Calculated properties

transition-state theory on HSE06-D3(BJ)//r2SCAN+rVV10 gives the reaction Ga(CH3)3(g) + H* → Ga(CH3)2* + CH4(g) (exchange with a surface group; the two bonds swap partners) at a surface Si atom on H-terminated Si(110) (1.25 nm² cell) (remark: not checked against measurements) a log10 of the rate constant of crossing the barrier in s⁻¹ (from the adsorbed state, 800 °C) of 5.8 and a log10 of the rate constant of crossing the barrier in s⁻¹ (from the adsorbed state, 1000 °C) of 6.8.

transition-state theory on rev-vdW-DF2//r2SCAN+rVV10 gives the reaction O-H* + O-SiHCl2* → (O)2SiHCl* + HCl (later ligand exchange; following O-H* + SiHCl3 → O-SiHCl2* + HCl; the grafted Si is bonded to one O of the surface) on amorphous SiO₂ with 4.1×10¹⁴ OH/cm² (1.45 nm² cell) (remark: r2SCAN+rVV10 missed its lab check on barriers; one patch of a glass that a learned potential made) a log10 of the rate constant of crossing the barrier in s⁻¹ (100 °C) of -2.0, a log10 of the rate constant of crossing the barrier in s⁻¹ (200 °C) of 0.8, a log10 of the rate constant of crossing the barrier in s⁻¹ (300 °C) of 2.7 and a log10 of the rate constant of crossing the barrier in s⁻¹ (400 °C) of 4.0.

transition-state theory on rev-vdW-DF2//r2SCAN+rVV10 predicts that the reaction H* + H* → H2(g) (recombinative desorption) at two neighbouring atoms of a step's edge (Ge-H and Ge-H) on stepped Si(001)-2x1:H surface, SB steps, no rebonding at the edge (4.73 nm² cell) (remark: r2SCAN+rVV10 missed its lab check on barriers; a spin crossing wasn't calculated; a state with two lone dangling bonds may have a lower, spin-polarized form) has a log10 of the rate constant of crossing the barrier in s⁻¹ (400 °C) of 2.0, a log10 of the rate constant of crossing the barrier in s⁻¹ (600 °C) of 4.7, a log10 of the rate constant of crossing the barrier in s⁻¹ (800 °C) of 6.4 and a log10 of the rate constant of crossing the barrier in s⁻¹ (1000 °C) of 7.6.